First-principles data

Q: What does CCSD(T)//ωB97X-D3(BJ) give for gaseous SiF3(OSiMe3) (name: trifluoro(trimethylsiloxy)silane) (remark: not checked against measurements; the ion is at best metastable)?
A: The anion vertical detachment energy is 2.10 eV.